Y$_2$CS in No. 194, (11$\bar{2}$0) face, d$_{slab}$ = 5.5 Å by r2SCAN+rVV10 → CBM depth below vacuum 2.91 eV
Ga5P4Sb in I-4, neutral O interstitial, 30-atom cell, from the pure elements by GGA-PBEsol → formation energy E$_f$ -1.54 eV
SrPdIn in No. 187, V$_{\mathrm{Sr}}^{0}$, 36-atom simulation cell, with respect to the elemental phases by r2SCAN+SOC (remark: doubtful: it includes the strain energy of another functional's geometry) → formation energy E$_f$ 2.90 eV
Ta3NbMn2 in P4/mmm, (101) surface, 11.7 Å film by HSE → calculated electronic band gap 0.00 eV